Computed values

CaSnO3/AgNbO3 on La0.5Y0.5ScO3(001) / a dielectric-dependent hybrid + SOC / hole barrier from CaSnO3 into AgNbO3: -1.49 eV / calculated band gap Eg of CaSnO3: 4.79 eV / calculated band gap Eg of AgNbO3: 2.24 eV
β-Al0.25In0.5Ga1.25O3/β-Al0.5In0.25Ga1.25O3 on β-Al0.25In0.25Ga1.5O3(010) / a dielectric-dependent hybrid + SOC (remark: this method failed a lab check: barrier for holes) / hole barrier from β-Al0.25In0.5Ga1.25O3 into β-Al0.5In0.25Ga1.25O3: 0.0503 eV
β-Al0.25In0.25Ga1.5O3/β-AlGaO3 heterostructure, strained to β-Al0.5Ga1.5O3 (−201) / a dielectric-dependent hybrid + SOC (remark: this method failed a lab check: barrier for holes) / hole barrier from β-Al0.25In0.25Ga1.5O3 into β-AlGaO3: 0.357 eV
In0.625Ga0.375As0.5625P0.4375/In0.3125Al0.6875As0.875P0.125 heterostructure, strained to InP (001) / HSE06 + SOC / hole barrier from In0.625Ga0.375As0.5625P0.4375 into In0.3125Al0.6875As0.875P0.125: 0.177 eV / calculated band gap Eg of In0.625Ga0.375As0.5625P0.4375: 0.915 eV